DFT results

When Sr2ScO3F (P4/nmm) is calculated with WC, the formation energy is -3.53 eV per atom.
We ran r2SCAN+rVV10 on Si4H8N2S2 (#15) and found that its formation energy is -0.22 eV per atom.
We ran DFT (PBEsol) on Sn2Ba4As5 (#10) and found that its formation energy is -0.74 eV per atom.
We ran DFT (PBEsol) on MoY3O6 (#148) (remark: doubtful: a missing or small moment may come from starting with too little spin, or none) and found that its formation energy is -3.08 eV per atom.
We ran DFT (PBEsol) on Ti7As (#139) and found that its formation energy is -0.23 eV per atom.
We ran optPBE-vdW on Fe2CoGe (P4/mmm) and found that its formation energy is -0.07 eV per atom.
We ran vdW-DF3-opt1 on BiCN2F (Cmcm) (remark: doubtful: it includes the strain energy of another functional's geometry) and found that its formation energy is -0.59 eV per atom.
We ran DFT-LDA on AlCu3Ni3Rh (#160) (remark: doubtful: it includes the strain energy of another functional's geometry) and found that its formation energy is -0.09 eV per atom.
We ran WC on Pb2CdSnTe4 (P2/m) and found that its formation energy is -0.34 eV per atom.
We ran r2SCAN meta-GGA on PbZnCdO4 (#10) and found that its formation energy is -1.22 eV per atom.
When In2S (#12) is calculated with r2SCAN meta-GGA, the formation energy is -0.39 eV per atom.
When Cu4Ni5Ge2Sb (#156) is calculated with MACE-MPA-0 (machine-learned potential) (remark: doubtful: the cells may differ in a second way, such as a distortion that only some of them made, so their differences needn't come from the stated change), the formation energy is -0.07 eV per atom.
When TlMoCl6 (#225) is calculated with r2SCAN meta-GGA, the formation energy is -0.99 eV per atom.
When WRe4Ta2 (#12) is calculated with vdW-DF2, the formation energy is -0.11 eV per atom.
When C6H8Cl2N2Pt (P2/c) is calculated with rVV10, the formation energy is -0.26 eV per atom.
When Hf2MnNaF11 (#12) is calculated with PBE+U, the formation energy is -3.84 eV per atom.
When Fe3N2 (R-3c) is calculated with SevenNet-0 (machine-learned potential), the formation energy is -0.04 eV per atom.
We ran DFT (PBEsol) on NbTaO5 (#6) and found that its formation energy is -2.78 eV per atom.
We ran DFT (PBEsol) on Co6PdFe (Pmm2) and found that its formation energy is 0.06 eV per atom.
We ran AM05 on TiLaNO2 (#51) (remark: doubtful: it includes the strain energy of another functional's geometry) and found that its formation energy is -2.67 eV per atom.
When TiZrN2H2 (#99) is calculated with DFT-LDA, the formation energy is -1.06 eV per atom.
When AlNi2Pd2 (#139) is calculated with r2SCAN meta-GGA, the formation energy is -0.39 eV per atom.
We ran MACE-MPA-0+D3(BJ) (machine-learned potential) on Zn7PbO8 (#156) and found that its formation energy is -1.46 eV per atom.
We ran WC on Sn2Ru (#123) (remark: doubtful: it includes the strain energy of another functional's geometry) and found that its formation energy is -0.10 eV per atom.
We ran DFT-LDA on Mg8SSe7 (P3m1) (remark: doubtful: it includes the strain energy of another functional's geometry) and found that its formation energy is -1.27 eV per atom.
We ran RPA@r2SCAN on WMoBa2O8 (#82) and found that its formation energy is -2.73 eV per atom.
We ran PET-OMat-S (machine-learned potential) on AgAu8In3 (R3m) and found that its formation energy is -0.06 eV per atom.
We ran rMS-RPBEl on FeMoTi6 (#139) (remark: doubtful: it includes the strain energy of another functional's geometry) and found that its formation energy is -0.06 eV per atom.
We ran OFR2 on Mo5Cr (C2/m) (remark: doubtful: it includes the strain energy of another functional's geometry) and found that its formation energy is 0.06 eV per atom.
When LiAgAl2Sn2Se8 (Imm2) is calculated with AM05 (remark: doubtful: it includes the strain energy of another functional's geometry), the formation energy is -0.63 eV per atom.
When GaFeV2 (#40) is calculated with DFT (PBEsol), the formation energy is -0.29 eV per atom.
We ran DFT (PBEsol) on Zn3Pb3S2Se4 (#156) and found that its formation energy is -0.47 eV per atom.